Simulation summary

r2SCAN+U gives monoclinic NaV4O8 (Cm, no. 8) an energy above hull of 47 meV/atom and a density of 4.07 g/cm³.